* Ca3Mg (space group P-6m2): r²SCAN DOS within ~0.2 eV of E_F 1.154 states/eV per atom, directionally averaged bare plasma frequency 4.153 eV, Drude ħω_p (ab-plane component) 3.964 eV, c-axis Drude plasma frequency 4.507 eV, direction-averaged ρλ 14.19 10⁻¹⁶ Ω m², bulk resistivity × MFP, basal plane 14.88 10⁻¹⁶ Ω m²
* CoCuAl2 (space group Fm-3m): PET-OMat-S (machine-learned potential) ΔH_f -0.37 eV atom⁻¹
* K3In2Br5 (space group I4/mmm), +3.38% [110]/[001] shear strain: r²SCAN (remark: without LO-TO splitting) highest Γ-point phonon frequency 137 cm-1
* AuNi (space group Pm-3m): r2SCAN+rVV10 volume per atom 13.7 Å³ per atom
* GeZr2S3Se3 (space group P3m1): r2SCAN+rVV10 crystallographic density D_x 4.689 g cm⁻³, average nearest-neighbor distance ⟨d_NN⟩ 2.569 Å, a-axis lattice constant 3.657 Å, c 17.98 Å, average distance from the Ge site to its 6 nearest neighbors 2.533 Å
* ScPdSi (space group P63/mmc), on the lattice of LaPdSi: PBEsol out-of-plane (c-axis) ρλ product 20.10 10⁻¹⁶ Ω m²
* LaSn (space group Cmcm): MACE-MPA-0 (machine-learned potential) (remark: without LO-TO splitting) highest Γ-point phonon frequency 132 cm-1
* CdSe (space group Fm-3m), +2.4% biaxial strain in the (110) plane: PBEsol+SOC DOS within ~0.2 eV of E_F 0.284 states/eV per atom, mean Fermi speed 3.973 10⁵ m/s